| crystal | symmetry | system | method | result |
|---|---|---|---|---|
| orthorhombic SnPb3STeSe2 | Pmm2 | ε_[100] = +2%, uniaxial | r²SCAN | lowest zone-center optical phonon frequency (negative if imaginary) -54.89 cm^-1 |
| trigonal In3AlAsSb3 | P3m1 | - | r²SCAN | lowest zone-center optical phonon frequency (negative if imaginary) 30.21 cm^-1 |
| W5Mo4 | I4/mmm | at 10 GPa | GGA-PBEsol | lowest zone-center optical phonon frequency (negative if imaginary) 125.2 cm^-1 |
| trigonal InAl3Sb2P2 | P3m1 | ε_[1-100] = +1.5%, uniaxial | LDA | lowest zone-center optical phonon frequency (negative if imaginary) 38.77 cm^-1 |
| orthorhombic TiS3 | Cmcm | +1.5% biaxial strain parallel to (010) | LDA | lowest zone-center optical phonon frequency (negative if imaginary) 65.43 cm^-1 |
| orthorhombic RhAl3 | Cmcm | - | HSE | lowest zone-center optical phonon frequency (negative if imaginary) 122.1 cm^-1 |
| rhombohedral Ni5Sn | R32 | - | GGA-PBEsol | lowest zone-center optical phonon frequency (negative if imaginary) 116.0 cm^-1 |
| trigonal Cu3Al3SeS5 | P31m | - | r²SCAN | lowest zone-center optical phonon frequency (negative if imaginary) 64.15 cm^-1 |
| tetragonal ZrIn2Ga | I4/mmm | external pressure of 1.5 GPa | GGA-PBEsol | lowest zone-center optical phonon frequency (negative if imaginary) 91.17 cm^-1 |
| tetragonal BaGa3In | I4mm | - | PET-OMAD-S (machine-learned potential) | lowest zone-center optical phonon frequency (negative if imaginary) 22.73 cm^-1 |
| elpasolite Cs2KCuF6 | - | -2.4% biaxial strain parallel to (111) | r²SCAN | lowest zone-center optical phonon frequency (negative if imaginary) 66.45 cm^-1 |
| Ge9C | R3m | - | GGA-PBEsol | lowest zone-center optical phonon frequency (negative if imaginary) 46.53 cm^-1 |
| monoclinic GeSiCSn | Cc | external pressure of 5 GPa | HSE | lowest zone-center optical phonon frequency (negative if imaginary) 100.3 cm^-1 |
| trigonal TiNbAu | P-3m1 | - | GGA-PBEsol | lowest zone-center optical phonon frequency (negative if imaginary) 86.08 cm^-1; ρ_ph(300 K) in the ab plane 76.42 micro-ohm cm; phonon resistivity ρ_ph parallel to c at T = 300 K 66.33 micro-ohm cm; λ_e-ph 0.625; mean free path of electrons at 300 K 3.465 nm |
| Sn2SiC | P3m1 | +2% uniaxial strain along [0001] | LDA | lowest zone-center optical phonon frequency (negative if imaginary) 64.78 cm^-1 |
| CsRb2InI6 | R3 | - | GGA-PBEsol | lowest zone-center optical phonon frequency (negative if imaginary) 24.83 cm^-1; average high-frequency dielectric constant 3.361; orientationally averaged refractive index in the long-wavelength limit 1.833 |